First-principles data

bare (-111) surface of monoclinic ZrO<sub>2</sub>, surface Zr atom (bonded to 6 O, and to Cl of the adsorbate; 1.3 Å below the adsorbate-free surface's top heavy atom; one of 4 alike) beside reacted SiMeCl3 (split into CH3Cl2Si (on O and Zr) and Cl (on Zr)), coverage 0.75 per nm² / r²SCAN ΔSCF on r²SCAN+rVV10 geometries (remark: its lab check passed, but had no case like this; other products may be lower; less sure for a transition metal in a compound) / ΔE<sub>B</sub>(Zr 3d5/2) relative to the substrate line 0.08 eV / initial-state contribution to the Zr 3d5/2 core-level shift relative to the substrate peak 0.08 eV / screening component of the substrate-referenced zirconium 3d5/2 binding-energy shift 0.00 eV